Computed values

1. Si, Pd at a substitutional site neighboring a H interstitial, charge +1, Cs symmetry, atom: the defect's H, with 1 Si and 1 Pd as neighbours: DFT-r2SCAN angle at the hydrogen atom between its bonds to Si and Pd 96 °